DFT results

At the DFT-r2SCAN level, a substitutional carbon impurity at the oxygen site adjacent to a substitutional aluminum impurity at the silicon site in alpha-quartz silica (charge +3, C1 symmetry, local vibrational mode: the only one, mainly a stretch of O-C) (remark: its lab check passed, but had no case like this; the structure may be metastable in r2SCAN) shows a Δω_harm (¹²C→¹³C at defect C) of -54.1 cm^-1 and a harmonic isotopic shift on replacing ¹⁶O with ¹⁸O at a site 1.12 Å from the defect's C of -53.5 cm^-1. According to HSE06 on r²SCAN+rVV10 geometries, Lu-substituted Al0.75Sc0.25N in the layered hexagonal phase, kept flat, with Lu at 2.08% cation-site occupancy (stress-free, one quasi-random Al35Sc12LuN48 cell) (remark: not checked against measurements) has an energy relative to the wurtzite phase of 111.7 meV per formula unit. At the ωB97M-V//ωB97X-D3(BJ) level, dissociative ionization of gaseous HfH2Cl into HfH2 + Cl⁺ + 2 e⁻ by electron impact (remark: not checked against measurements; spin-contaminated) shows a thermochemical threshold at 0 K of 18.38 eV. At the optB88-vdW//r²SCAN+rVV10 level, the reaction C4H9S* + NH3 → BuSH + NH2* at a full inhibitor layer of butanethiol (bound by BuSH → C4H9S* + ½ H2; 5.7 per nm²) on pristine Ru(0001) (1.57 nm² cell) (remark: r2SCAN+rVV10 missed its lab check on layers' densities and losses; a higher saddle may lie on the way) shows an ETS relative to the separated reactants of 1.31 eV. At the DD-PBE0 level, H interstitial in 5:1:3 (In:Ga:Zn) amorphous In-Ga-Zn oxide (mean over samples, Fermi level at the conduction band minimum, against ½H2) (remark: a learned potential made the glass; not checked against measurements) shows a formation energy of the most favorable site in the +1 charge state of -1.17 eV and a ΔEf(q = -1) at the lowest-energy site, with q = -1 limited to the hydride of 0.54 eV. According to ωB97X-D3(BJ), gaseous TaHF2⁺ (doublet, cation of: difluorohydridotantalum) has a ZPE correction of 0.293 eV. At the HSE06 on r²SCAN+rVV10 geometries level, In-doped wurtzite AlN (8.33% of cations replaced), dopants in full columns along [0001] (stress-free, Al44In4N48 cell, lowest unconstrained path found for polarization reversal in 48 formula units) (remark: not checked against measurements) shows a polarization switching barrier of 89.3 meV per formula unit. At the CCSD(T)//ωB97X-D3(BJ) level, the gas-phase dissociative ionization e⁻ + CuF2 → CuF⁺ + F + 2 e⁻ (remark: not checked against measurements) shows a thermochemical threshold at 0 K of 14.33 eV. According to DFT-PBEsol, perovskite LaAlO3 ((001) film at -1% biaxial strain, space group I4/mcm, pseudocubic axes a ≤ b) (remark: not checked against measurements) has a unit-cell dimension a of 3.742 Å, a unit cell parameter b of 3.742 Å, a c-axis lattice constant of 3.819 Å, a Vf.u. of 53.46 Å^3 and an average cation–anion–cation bond angle between linked octahedra of 170.3 deg. According to DFT-r2SCAN, Sn on Ge's site next to interstitial F in diamond-cubic Ge (space group Fd-3m) (at the measured lattice, charge -1, atom: Ge with 3 Ge at 2.42 to 2.45 Å, 1 Sn at 2.58 Å and 1 F at 2.94 Å, 2.6 Å from the defect) has a net Bader charge on Ge in the ground state of -0.07 e and a Ge Bader charge variation ΔQ with respect to the perfect lattice of -0.07 e. At the DFT-r2SCAN level, an In atom (bonded to 6 O; 2.37 Å from the defect) at an O vacancy (charge +2; the missing O was bonded to 4 In; nearest metals In at 2.4 Å, In at 2.4 Å, In at 2.5 Å, In at 2.7 Å and Zn at 3.0 Å) in amorphous In-Zn oxide (In:Zn = 1:2) (remark: such values missed their lab check, which had only other elements; a learned potential made the glass; the structure isn't a minimum in HSE06) shows an indium-115 quadrupolar coupling C_Q of 134 MHz and an EFG asymmetry parameter η of 0.29. At the r²SCAN+rVV10//rev-vdW-DF2 level, the overall reaction Ir(CH2CHCH2)3 (g) + 18 H2O (g) → Ir (s) + 9 CO2 (g) + 51/2 H2 (g) (remark: this method missed its lab check, putting depositions too far uphill) shows an electronic energy change of the reaction, ΔE of 9.10 eV, a reaction Gibbs energy at 200 °C with all gaseous species at partial pressures of 1 bar of -3.27 eV, a reaction Gibbs energy at 300 °C with all gaseous species at partial pressures of 1 bar of -4.92 eV and a reaction Gibbs energy at 400 °C with all gaseous species at partial pressures of 1 bar of -6.63 eV. At the DFT-HSE06 level, a substitutional aluminum impurity at the lanthanum site in A-type lanthanum oxide (net spin 0 μB at charge 0 and 1 μB at charge -1) (remark: depends on the cell's size; the host also self-traps holes; such values missed their lab check) shows an emission linewidth at 0 K for hole capture by the -1 charge state of 0.47 eV. At the r²SCAN+rVV10 level, the reaction O-H* + HfCl4 → O-HfCl3* + HCl at a full inhibitor layer of acetylacetone (enol) (bound by Hacac + OH* → C5H7O2* + H2O; 2.0 per nm²) on a-TiO2 slab with 4.1 surface OH per nm² (1.46 nm² cell) (remark: one patch of a glass that a learned potential made) shows a q_Bader of the reacting H atom at the transition state of 0.59 e, a q_Bader of the reacting Hf atom at the transition state of 2.55 e and a q_Bader of the reacting Cl atom at the transition state of -0.71 e. At the harmonic transition-state theory on r²SCAN+rVV10//rev-vdW-DF2 level, the surface reaction Al(CH3)I_ads → AlI_ads + CH3_ads at the Al/Sc-terminated (111) surface of Al3Sc (remark: the same calculation in rev-vdW-DF2 missed its lab check on barriers) shows a log10 k_fwd (s⁻¹) at 200 °C of -0.4, a log10 k_fwd (s⁻¹) at 300 °C of 1.8, a log10 k_fwd (s⁻¹) at 400 °C of 3.3 and a log10 kb (s⁻¹ per site, unit coverages) at 300 °C of 4.9. At the r²SCAN ΔSCF on r²SCAN+rVV10 geometries level, a C atom (bonded to 3 H and C; one of 3 alike) of intact adsorbed GaEt3 on hydroxylated (-111) face of monoclinic-phase HfO2 bearing 2.3 terminal and 2.3 bridging OH groups per square nanometer (coverage 0.76 per nm²) (remark: not checked against measurements) shows a C 1s binding energy shift relative to C bonded to 3 H and C in gas-phase GaEt3 of -0.88 eV, an initial-state part of the C 1s shift (relative to C bonded to 3 H and C in gaseous GaEt3) of 0.24 eV and a final-state (screening) part of the C 1s shift (relative to C bonded to 3 H and C in gaseous GaEt3) of -1.12 eV. According to HISS, oxygen vacancy in amorphous indium–gallium–zinc oxide (In:Ga:Zn atomic ratio 2:1:1) (171-atom sample no. 7) (remark: a learned potential made the glass; not checked against measurements; the highest saddle's energy is only estimated; corrected for the glass's own relaxation) has an effective long-range hopping barrier with the deepest site as energy zero, charge +2 of 1.37 eV. According to PBE0-D3(BJ)//ωB97X-D3(BJ), gaseous W(NtBu) (name: (tert-butylimido)tungsten) (remark: not checked against measurements) has a first vertical ionization energy of 6.37 eV, an adiabatic ionisation potential (AIP) of 6.36 eV, a vertical EA of 0.50 eV, an adiabatic electron affinity (AEA) of 0.60 eV and an anion VDE of 0.89 eV. At the ωB97M-V//PBE0-D3(BJ) level, the gas-phase reaction Ta(NtBu)(NEt2)3 → Ta(NtBu)H(NEt2)2 + EtN=CHMe (remark: not checked against measurements) shows a ΔH‡_298K for a single step of 166.2 kJ mol⁻¹, a Gibbs free energy of activation at 298 K and 1 bar (one step) of 172 kJ mol⁻¹, a Gibbs free energy of activation at 500 K and 1 bar (one step) of 175 kJ mol⁻¹ and a Gibbs free energy of activation at 700 K and 1 bar (one step) of 176 kJ mol⁻¹. According to B3LYP-D4/C-PCM with 12 explicit outer waters, [Ru(C2H2O2S)(H2O)4]⁺(aq) (octahedral, doublet, ligand bound by 1 carboxyl O and 1 thiol S; ligand, in any protonation state: thioglycolate) has a dav(Ru–O_carboxyl) of 2.052 Å, a mean bond length from Ru to the ligand's thiol S of 2.249 Å, a d_avg(Ru–OH₂) of 2.119 Å, a number of hydrogen bonds donated to outer-sphere water molecules of 8 and a number of hydrogen bonds accepted from outer-sphere water molecules of 6. At the ωB97M-V/SMD//B3LYP-D4 level, the aqueous cleavage of the B-O bond of [BF2(OH)-OH]⁻ by HF (3 further explicit waters, etchant at 1 mol/L, dissociative path) (remark: this method missed its lab check) shows a Gibbs free energy of the reactant complex relative to the separated reactants at 25 °C of 8.4 kJ mol⁻¹, a free-energy change at 25 °C from the separated reactants to the intermediate with the bond broken and the site left vacant of 54.0 kJ mol⁻¹ and a ΔG of the product complex vs. separated reactants (25 °C) of -12.5 kJ mol⁻¹. At the a collision-limit estimate on r²SCAN-D4//PBE0-D3(BJ) with Lindemann falloff level, the gas-phase reaction Ni(iPr-dad)2 → Ni(iPr-dad) + iPr-dad (iPr-dad: 1,4-diisopropyl-1,4-diazabutadiene) (remark: not checked against measurements; a ground state's spin is unsure; the products need a change of spin) shows a log k upper limit (base 10, k in s⁻¹) at 300 °C and 100 Pa N2 of -4.4. According to CCSD(T)//ωB97X-D3(BJ), the gas-phase dissociative ionization e⁻ + ZnMe2(NH3) → ZnMe2⁺ + NH3 + 2 e⁻ (remark: not checked against measurements) has a thermochemical threshold at 0 K of 9.30 eV. According to DFT-r2SCAN, diffusion of the interstitial H along the Σ13 (510)[001] symmetric tilt grain boundary in rock-salt TiN (remark: not checked against measurements) has a migration barrier along [001] of 1.03 eV. At the DFT-HSE06 level, N_Si point defect in suspended monolayer MoSi2N4 (remark: such values missed their lab check) shows an acceptor ionization energy (0/-1) of 1.11 eV, a trap depth Ec − Et (0/-1) of 1.17 eV and a position of the 0/-1 defect transition level relative to E_vac of -4.69 eV. At the r²SCAN+rVV10 level, an isolated slab with 4 metal-atom layers built from bulk ferroelectric Pca21 Hf0.5Zr0.5O2 in the (111) orientation (polar axis c, Hf and Zr in alternate planes, with 1 × (OH⁻ added on the positive face and H⁺ added on the negative face) per 45 Å² cell) (remark: not checked against measurements) shows a mean distance from OH to its 2 neighboring cations at the surface with negative polarization charge of 2.20 Å and an average Bader charge of OH coordinated to 2 cations on the negatively polarized surface of -0.71 e. According to LAK + Boltzmann transport with a constant mean free path, LuPdAl intermetallic (space group No. 189) (r2SCAN structure) (remark: not checked against measurements) has an orbital magnetoresistance with the field perpendicular to the current (three-axis average, field × mean free path = 100 T nm) of 2.5 %, an orbital magnetoresistance with the field perpendicular to the current (three-axis average, field × mean free path = 1000 T nm) of 58 %, a longitudinal orbital MR (three-axis average, field × mean free path = 100 T nm) of 1.3 % and a longitudinal orbital MR (three-axis average, field × mean free path = 1000 T nm) of 26 %. According to ωB97X-D3(BJ), the product complex of the gas-phase ligand exchange NbF5 + Al(N(CH3)2)3 → Nb(N(CH3)2)F4 + Al(N(CH3)2)2F (singlet) has an Al-F bond distance (bond that forms during the reaction) of 1.68 Å and a Mayer bond index of the Al-F bond that the reaction creates of 1.10. At the HISS level, Hf replacing In, plus added H, near the interface of an amorphous HfO2 layer on amorphous In3GaZn2O8 (3.1 Å into the amorphous In3GaZn2O8 from interface 1) (remark: one site in one model; shallow levels aren't counted) shows a thermodynamically stable charge state for all Fermi levels in the gap of amorphous In3GaZn2O8 of 2 e. According to r²SCAN + Boltzmann transport with electron-phonon scattering, CaHg2 intermetallic (space group No. 191) (remark: this method missed its lab check) has a ρa(295 K), phonon-limited of 28.3 uOhm cm, a phonon-limited electrical resistivity along c at 295 K of 17.6 uOhm cm, a phonon-limited ρ (295 K, from direction-averaged σ) of 23.5 uOhm cm and an EMFP at 295 K (ρλ product / phonon-limited resistivity) of 6.62 nm. According to r²SCAN + Landauer transport, substitutional Ag (Si site) at the (110) twin boundary of NiSi in the MnP structure (1.47 solute atoms per nm²) (remark: this method missed its lab check on pure metals' clean boundaries; may not be converged) has an impurity-induced excess boundary resistance (resistance × area) of 0.17 fΩ m², a RA product of 1.34 fΩ m², a mean reflection coefficient for electrons of 44.8 % and a G/A (Landauer) of 0.3343 ×10¹⁵ S/m². At the DFT-r2SCAN level, a substitutional sodium impurity at the indium site in indium gallium zinc oxide (space group No. 160) (ordered model, charge -2) shows a minimum principal value of the onsite force-constant tensor Φii of the sodium atom of 2.9 eV/Å², an intermediate principal value of the onsite force-constant tensor Φii of the sodium atom of 6.0 eV/Å² and an on-site force constant of Na along the stiffest direction of 6.0 eV/Å².